Computed values

compound, system, theory, remark, ⁸⁹Y Fermi contact coupling a_iso [MHz], Y-89 axial HFCC b (A∥ = a_iso + 2b) [MHz]
cubic yttrium oxide, "hydrogen-aluminum pair (H_i–Al_Y), charge +2, spin 1/2, on the Y site with 6 O at a mean 2.28 Å, about C1 symmetry, nucleus: Y with 6 O at 2.19 to 2.41 Å, 2.32 Å from the atom with the most spin", DD-PBE0 on HSE06 geometries, the isotropic part lacks core polarization, 5.53, 0.23